Computed values

| Crystal | System | Theory | Boron-11 quadrupole coupling constant (QCC) [MHz] | net spin within the atom's Voronoi cell [electrons] |
|---|---|---|---|---|
| h-BN | C–C defect pair (C_B–C_N), at the measured lattice, charge -1, spin 1/2, about C2v symmetry, nucleus: B with 3 N at 1.44 to 1.45 Å, 2.49 Å from the atom with the most spin, mean of 2 alike | r2SCAN on HSE06 geometries | 3.45 | 0.038 |